Simulation summary

[DFT-r2SCAN] alpha-Bi2Pd (C2/m), Sn substituting for Bi (3-fold site), 12.5% Sn: lattice constant a = 12.77 Å, lattice constant b = 4.304 Å, lattice constant c = 5.681 Å, mean distance from the doped site to its 3 nearest neighbours = 2.808 Å, change in volume per atom = -1.567 %